InGa₆Sb₅As₂ (space group R3m, #160) was studied in vdW-DF-C09, where its near-Fermi-level density of states (DOS, window half-width ≈ 0.4 eV) equals 0.051 states/eV per atom.